Simulation summary

Calculations on HfSe4Sr2 (P21/m) (fixed Ba2HfSe4 cell) with PBEsol yield an electron effective mass of 0.69 electron masses.
With PBEsol, we obtain for In3S6Sc (R-3) an electron effective mass of 0.15 electron masses.
With LDA, we obtain for COSe (R3m) (ε_biax = +4.5% in the (10-10) plane, all other strains zero) an electron effective mass of 1.26 electron masses.
With MS-B86bl, we obtain for LaN4Rb2Re (I-4) an electron effective mass of 0.76 electron masses.
Calculations on ordered Ga0.125Al0.875Sb0.25As0.75 (Pm) with PBEsol yield an electron effective mass of 0.27 electron masses.
Calculations on chlorogermane (Cmc21) with r2SCAN+D3(BJ)-ATM yield an electron effective mass of 0.57 electron masses.
With HLE17, we obtain for CSe2 (P42/mnm) (at 1 GPa) (remark: doubtful) an electron effective mass of 1.49 electron masses.
Calculations on K2PdS2 (Pbam) with PBEsol (remark: doubtful) yield an electron effective mass of 0.90 electron masses.
With r2SCAN+D3(BJ), we obtain for C12H6N2O2S (P21/c) an electron effective mass of 5.59 electron masses.
With HSE06, we obtain for B2CaSe6Sr2 (C2/m) (fixed Ba2CaB2Se6 cell) an electron effective mass of 0.86 electron masses.
Calculations on Al3AsS3 (Cm) with r2SCAN yield an electron effective mass of 0.40 electron masses.
Calculations on CaAlF5 (Immm) with r2SCAN yield an electron effective mass of 0.61 electron masses.
Calculations on Au2Se4SiZn (Pmn21) (uniaxially strained by -3% along [001]) with PBEsol yield an electron effective mass of 0.22 electron masses.
Calculations on rhombohedral cesium lead fluoride with LDA yield an electron effective mass of 0.94 electron masses.
Calculations on Sr4Sn3O10 (I4/mmm) (+2.4% biaxial strain in the (100) plane) with r2SCAN yield an electron effective mass of 0.30 electron masses.
Calculations on Al4CO4 (Cmc21) (-1% biaxial strain in the (001) plane) with r2SCAN yield an electron effective mass of 0.40 electron masses.
Calculations on BaHf2O6Sn (Fm-3m) with LDA yield an electron effective mass of 0.35 electron masses.
Calculations on HgPbSSe (P3m1) with PBEsol yield an electron effective mass of 0.22 electron masses.
With mBJ, we obtain for Al3Ga2InP6 (R3) an electron effective mass of 0.35 electron masses.
Calculations on Cl2Rb (I4/mmm) (ε_biax = +3% in the (110) plane, all other strains zero) with BEEF-vdW yield an electron effective mass of 1.73 electron masses.
Calculations on ordered PbS0.25Se0.5Te0.25 (R3m) with HSE06 (remark: doubtful) yield an electron effective mass of 0.15 electron masses.
With r2SCAN+rVV10, we obtain for lithium trisilicate (Pbcm) (uniaxial [100] strain of +1.6%, laterally clamped) an electron effective mass of 0.55 electron masses.
Calculations on Mg2ScSbO6 (R3) with WC yield an electron effective mass of 0.47 electron masses.
With PBEsol, we obtain for Be3Mg3Se5Te (P3m1) (remark: doubtful) an electron effective mass of 0.20 electron masses.